## Si(100)-2×1 saturated with one OH and one H per dimer (OH groups aligned on one side of the row), band of the Si-O stretch of O bonded to Mo and Si (mixed with the Mo-O stretch of O bonded to Mo and Si; bend of OH bonded to Si; one mode per cell) at the reacting site after the step O-H* + MoO2Cl2 → O-MoO2Cl* + HCl, 1.2 nm² surface cell
DFT-PBEsol results
remark: not checked against measurements; the product may have lower forms; rough, from few k-points
integrated IR absorption intensity per cell, summed over both in-plane polarisations: 340 km/mol

## (101)-oriented alpha-cristobalite SiO2 with 4.9 Q3 Si-OH surface sites per nm², band of the Si-O stretch of OH bonded to Si (mixed with the bend of OH bonded to Si; motion of the slab's own bonds; 5 modes per cell) at the reacting site before the step O-H* + Hf(OMe)4 → O-Hf(OMe)3* + MeOH, 1.6 nm² surface cell
r²SCAN+rVV10 results
remark: not checked against measurements
integrated IR absorption intensity per cell, polarised along the surface normal: 470 km/mol

## bare β-Si3N4(0001), band of the C-C stretch of CH3 bonded to C (mixed with the rock of CH3 bonded to C; the lower in wavenumber of 2 such; one mode per cell) at the reacting site after the step Hf(NEtMe)4 → Hf(NEtMe)3* + NEtMe*, 1.5 nm² cell
r²SCAN+rVV10 results
remark: not checked against measurements; the product may have lower forms
integrated IR absorption intensity per cell, polarised along the surface normal: 11 km/mol